gaseous PtOF2, name: difluorooxoplatinum by binary-encounter-Bethe (BEB) theory on Hartree-Fock orbitals with an ωB97M-V threshold (remark: not checked against measurements; Hartree-Fock's electronic state may differ from DFT's) → total ionisation cross section σ_ion for 100 eV electrons 7.53 Å², total ionisation cross section σ_ion for 200 eV electrons 6.86 Å², total ionisation cross section σ_ion for 500 eV electrons 4.51 Å², total ionisation cross section σ_ion for 1000 eV electrons 2.87 Å²
gaseous BMe3, name: trimethylborane by binary-encounter-Bethe (BEB) theory on Hartree-Fock orbitals with an ωB97M-V threshold (remark: not checked against measurements) → total ionisation cross section σ_ion for 100 eV electrons 10.7 Å², total ionisation cross section σ_ion for 200 eV electrons 8.38 Å², total ionisation cross section σ_ion for 500 eV electrons 4.85 Å², total ionisation cross section σ_ion for 1000 eV electrons 2.92 Å²
gaseous SnBr4, name: tin tetrabromide by binary-encounter-Bethe (BEB) theory on Hartree-Fock orbitals with an ωB97M-V threshold (remark: not checked against measurements) → total ionisation cross section σ_ion for 100 eV electrons 17.2 Å², total ionisation cross section σ_ion for 200 eV electrons 12.8 Å², total ionisation cross section σ_ion for 500 eV electrons 7.12 Å², total ionisation cross section σ_ion for 1000 eV electrons 4.22 Å²
gaseous BMe2(SiCl3), name: dimethyl(trichlorosilyl)borane by binary-encounter-Bethe (BEB) theory on Hartree-Fock orbitals with an ωB97M-V threshold (remark: not checked against measurements) → total ionisation cross section σ_ion for 100 eV electrons 18.4 Å², total ionisation cross section σ_ion for 200 eV electrons 14.3 Å², total ionisation cross section σ_ion for 500 eV electrons 8.22 Å², total ionisation cross section σ_ion for 1000 eV electrons 4.93 Å²
gaseous TaCl4(OEt), name: tetrachloro(ethoxo)tantalum by binary-encounter-Bethe (BEB) theory on Hartree-Fock orbitals with an ωB97M-V threshold (remark: not checked against measurements; Hartree-Fock's electronic state may differ from DFT's) → total ionisation cross section σ_ion for 100 eV electrons 21.2 Å², total ionisation cross section σ_ion for 200 eV electrons 16.9 Å², total ionisation cross section σ_ion for 500 eV electrons 9.92 Å², total ionisation cross section σ_ion for 1000 eV electrons 6.02 Å²
gaseous ScHCl2, name: dichlorohydridoscandium by binary-encounter-Bethe (BEB) theory on Hartree-Fock orbitals with an ωB97M-V threshold (remark: not checked against measurements; Hartree-Fock's electronic state may differ from DFT's) → total ionisation cross section σ_ion for 100 eV electrons 9.58 Å², total ionisation cross section σ_ion for 200 eV electrons 7.43 Å², total ionisation cross section σ_ion for 500 eV electrons 4.29 Å², total ionisation cross section σ_ion for 1000 eV electrons 2.58 Å²
gaseous WO2H2, name: dihydridodioxotungsten by binary-encounter-Bethe (BEB) theory on Hartree-Fock orbitals with an ωB97M-V threshold (remark: not checked against measurements; Hartree-Fock's electronic state may differ from DFT's) → total ionisation cross section σ_ion for 100 eV electrons 7.19 Å², total ionisation cross section σ_ion for 200 eV electrons 6.10 Å², total ionisation cross section σ_ion for 500 eV electrons 3.78 Å², total ionisation cross section σ_ion for 1000 eV electrons 2.35 Å²
gaseous SnH3Me, name: trihydrido(methyl)tin by binary-encounter-Bethe (BEB) theory on Hartree-Fock orbitals with an ωB97M-V threshold (remark: not checked against measurements) → total ionisation cross section σ_ion for 100 eV electrons 7.63 Å², total ionisation cross section σ_ion for 200 eV electrons 5.69 Å², total ionisation cross section σ_ion for 500 eV electrons 3.18 Å², total ionisation cross section σ_ion for 1000 eV electrons 1.89 Å²
gaseous SiHBr3, name: tribromosilane by binary-encounter-Bethe (BEB) theory on Hartree-Fock orbitals with an ωB97M-V threshold (remark: not checked against measurements) → total ionisation cross section σ_ion for 100 eV electrons 13.4 Å², total ionisation cross section σ_ion for 200 eV electrons 10.1 Å², total ionisation cross section σ_ion for 500 eV electrons 5.63 Å², total ionisation cross section σ_ion for 1000 eV electrons 3.34 Å²
gaseous MoO2(OMe)2, name: dimethoxodioxomolybdenum by binary-encounter-Bethe (BEB) theory on Hartree-Fock orbitals with an ωB97M-V threshold (remark: not checked against measurements; Hartree-Fock's electronic state may differ from DFT's) → total ionisation cross section σ_ion for 100 eV electrons 14.1 Å², total ionisation cross section σ_ion for 200 eV electrons 12.1 Å², total ionisation cross section σ_ion for 500 eV electrons 7.52 Å², total ionisation cross section σ_ion for 1000 eV electrons 4.67 Å²
gaseous AlFBr2, name: dibromofluoroaluminium by binary-encounter-Bethe (BEB) theory on Hartree-Fock orbitals with an ωB97M-V threshold (remark: not checked against measurements) → total ionisation cross section σ_ion for 100 eV electrons 10.1 Å², total ionisation cross section σ_ion for 200 eV electrons 7.84 Å², total ionisation cross section σ_ion for 500 eV electrons 4.54 Å², total ionisation cross section σ_ion for 1000 eV electrons 2.74 Å²
gaseous WCl6, name: tungsten hexachloride by binary-encounter-Bethe (BEB) theory on Hartree-Fock orbitals with an ωB97M-V threshold (remark: not checked against measurements; Hartree-Fock's electronic state may differ from DFT's) → total ionisation cross section σ_ion for 100 eV electrons 20.9 Å², total ionisation cross section σ_ion for 200 eV electrons 16.4 Å², total ionisation cross section σ_ion for 500 eV electrons 9.48 Å², total ionisation cross section σ_ion for 1000 eV electrons 5.71 Å²